Calculated properties

monoclinic Na2CeSb2S6 (space group #12) was studied in r2SCAN+SOC, where its hole-band spin splitting equals 0.00 meV, its VB spin-splitting coefficient α equals 0.00 eV Å, its spin splitting of the conduction band equals 0.00 meV and its CB spin-splitting coefficient α equals 0.00 eV Å. Within DFT (r2SCAN), cubic Cu7Zn (space group #225) is found to have an unscreened Drude plasma energy of 8.43 eV, a lowest-energy plasmon of 10.35 eV, a Q_LSP (−ε′/ε″) at 633 nm of 2.0, an αs (opaque sample) of 18 %, a daylight transmission at 10 nm thickness of 43 % and an average interband dielectric loss factor ε″ over the 800–2500 nm band of 11. Within DFT (r2SCAN), monoclinic VNi4Ge (space group #12) is found to have a magnetic moment per atom of 0.0 μB/atom. Within r2SCAN+rVV10, orthorhombic K5AuO2At2 (space group #55) is found to have a theoretical Eg^dir of 2.20 eV, a theoretical band gap in the presence of spin-orbit coupling of 2.09 eV and a theoretical spin-orbit-corrected direct band-gap energy of 2.13 eV. orthorhombic Ca3Zn6Ge5 (space group #59) was studied in DFT (r2SCAN), where its ρλ product along the least favorable axis equals 77.4 ×10⁻¹⁶ Ω m². tetragonal In2BiSe (space group #141) was studied in r2SCAN+rVV10, where its average interband dielectric loss factor ε″ over the 800–2500 nm band equals 20. Within DFT (r2SCAN), tetragonal Ti5Mn4Ag (space group #123) is found to have a Ti 3d PDOS per atom integrated over occupied states of 2.9, an EF-referenced center of mass of the occupied Ti 3d partial DOS of -1.75 eV, a Mn 3d PDOS per atom integrated over occupied states of 6.0, an EF-referenced center of mass of the occupied Mn 3d partial DOS of -1.76 eV, an Ag 4d PDOS per atom integrated over occupied states of 9.8 and an EF-referenced center of mass of the occupied Ag 4d partial DOS of -5.40 eV. Fe3Si (space group I4/mmm) was studied in DFT (r2SCAN), where its Fe 3d PDOS at EF (states/eV/Fe atom) equals 0.42 and its Si 3p PDOS at EF (states/eV/Si atom) equals 0.22. trigonal TlSbO3 (space group #163) was studied in r2SCAN+rVV10, where its average QTAIM atomic volume of Tl equals 30.3 Å3, its average QTAIM atomic volume of Sb equals 9.2 Å3 and its average QTAIM atomic volume of O equals 15.0 Å3. cubic PdPtAgSn (space group #216) was studied in DFT (r2SCAN), where its single-crystal elastic constant C11 equals 161 GPa, its single-crystal elastic constant C12 equals 158 GPa and its single-crystal elastic constant C44 equals 63.0 GPa. Within DFT (r2SCAN), monoclinic Ti3Ni5P4 (space group #6) is found to have a single-crystal elastic constant C46 of -6.5 GPa. Within DFT (r2SCAN), tetragonal ZrNiIrGa (space group #119) is found to have a ΔEf of -0.7 eV atom⁻¹. monoclinic K3SnTe3 (space group #14) was studied in r2SCAN+SOC, where its hole-band spin splitting equals 0.00 meV, its VB spin-splitting coefficient α equals 0.00 eV Å, its spin splitting of the conduction band equals 0.00 meV and its CB spin-splitting coefficient α equals 0.00 eV Å. Within DFT (r2SCAN), Mg3Ni9GeC2 (space group P-3m1) is found to have an average QTAIM atomic volume of Mg of 5.9 Å3, an average QTAIM atomic volume of Ni of 14.6 Å3, an average QTAIM atomic volume of Ge of 17.7 Å3 and an average QTAIM atomic volume of C of 8.0 Å3. Within DFT (r2SCAN), hexagonal LaAg2Al (space group #194) is found to have an unscreened Drude plasma energy of 4.30 eV, a minimum principal-axis bare plasma energy ħω_p,min of 2.60 eV, a lowest-energy plasmon of 10.47 eV, a Q_LSP (−ε′/ε″) at 633 nm of 0.20, an αs (opaque sample) of 40 % and a daylight transmission at 10 nm thickness of 33 %. orthorhombic Ba2LaSnSe5 (space group #36) was studied in r2SCAN+rVV10, where its theoretical band gap equals 0.0 eV. LaPt4Bi (space group F-43m) was studied in DFT (r2SCAN), where its real permittivity ε′ at 633 nm equals 8.2 and its ε2 at 633 nm equals 21. orthorhombic YAl2N3 (space group #36) was studied in DFT (r2SCAN), where its single-crystal elastic constant C44 equals 104 GPa, its single-crystal elastic constant C55 equals 86.0 GPa and its single-crystal elastic constant C66 equals 65.4 GPa. rhombohedral CaTiMo(PO4)3 (space group #161) was studied in hybrid DFT (HSE06), where its theoretical Eg^dir equals 1.47 eV. Within hybrid DFT (HSE06), monoclinic Tl2MgUTe4 (space group #10) is found to have a theoretical band gap of 0.8 eV. Cs2Cu2ThSe4 (space group C2/m) was studied in r2SCAN+rVV10, where its m*h,b equals 0.41 mₑ and its m*h,a equals 2.5 mₑ. Within DFT (r2SCAN), ZrInSn2 (space group P4/mmm) is found to have a real permittivity ε′ at 633 nm of -12 and an ε2 at 633 nm of 30. Within DFT (r2SCAN), trigonal Nb10Ge6N (space group #162) is found to have an optical absorption per unit volume of a small spherical particle in water between 400 and 700 nm of 14 μm²/μm³ and an optical absorption per unit volume of a small spherical particle in water between 700 and 1350 nm of 4.5 μm²/μm³. Sc11Ni4Al9 (space group Cmmm) was studied in DFT (r2SCAN), where its N(EF) equals 0.47 per eV per atom.